| Crystal | System | Method | Calculated band-gap energy [eV] |
|---|---|---|---|
| BiSb3Se6 | two-dimensional crystal | hybrid DFT (HSE06) | 1.8 |